Within PBEsol with the coupling to phonons, PaAl$_{3}$ (space group Pm$\bar{3}$m) is found to have a Sommerfeld coefficient γ of 15.10 mJ/(mol K²).